Calculations on V_Al⁰ (site 1 of 2) in Al2GaIn4As7 (space group #1) (28-atom cell) with hybrid DFT (HSE06) yield a computed largest eigenvalue gap in the neighborhood of the Fermi level of 0.700 eV and a computed HOMO-LUMO energy gap ΔE_HL of 0.000 eV.
With DFT (LDA), we obtain for Sn_Ni⁰ in Sn4AuNi2 (space group #166) (28-atom cell) a density of states within about 0.4 eV of the Fermi energy of 0.383 states/eV per atom.
With hybrid DFT (HSE06), we obtain for the (100) surface of cesium calcium bromide (CsCaBr3) (space group #63) (6.4 Å film) an ionization potential of 5.64 eV.
With r2SCAN+SOC, we obtain for Ba_i⁰ in Pd3Ba4 (space group #220) (28-atom cell) a density of states within about 0.4 eV of the Fermi energy of 0.606 states/eV per atom.
Calculations on the (001) surface of V4Rh (space group C2/m) (10.5 Å film) with rev-vdW-DF2 yield a density of states within about 0.2 eV of the Fermi energy of 1.172 states/eV per atom.
With r2SCAN+SOC, we obtain for the (10-11) surface of Sr2CN2F2 (space group P-3m1) (9.6 Å film) a computed E_g^dir of 3.975 eV.
With HSE12, we obtain for the (001) surface of MnAl2Ge (space group Cmcm) (7.9 Å film) a total magnetic moment per atom of 0.71 μ_B/atom.
With DFT (r2SCAN), we obtain for H_i⁰ in Zn5MgO6 (space group #115) (48-atom cell) a largest host-atom relaxation distance of 0.366 Å.
Calculations on Fe4Mn3 (space group #107) with MEAM (force field) yield a volume per atom of 12.1 A^3/atom.
Calculations on HfGa2MgO6 (space group #146) with RPA@r2SCAN yield a formation enthalpy of -2.76 eV/atom.
With WC, we obtain for scandium niobate (ScNbO4) (space group #15) (remark: doubtful: it includes the strain energy of another functional's geometry) a formation enthalpy of -3.20 eV/atom.
Calculations on ordered In0.75Ga0.25Sb (space group #42) with hybrid DFT (HSE06) yield a computed band-gap energy of 0.36 eV.
Calculations on Sn2Ti2ZrSe10 (space group #12) with r2SCAN+D3(BJ) yield a computed E_g^dir of 0.414 eV.
With hybrid DFT (HSE06), we obtain for Hf_Sn in SnIr (space group #164) (1 in 18) a density of states within about 0.4 eV of the Fermi energy of 0.308 states/eV per atom.
With hybrid DFT (HSE06), we obtain for GaAl3Mn3YO12 (space group #148) (remark: not the ground state) a transverse acoustic velocity v_T in polycrystalline form of 5.112 km/s and an elastic-constant Debye temperature T_D of 802.1 K.
With MACE-MPA-0 (machine-learned potential), we obtain for Al6RhNi2Co2Ru (space group #25) a formation enthalpy of -0.72 eV/atom.